Computed values

Sc2O3 (R-3c, no. 167) by r2SCAN meta-GGA → gap's change for 1% of stretch in the plane -103 meV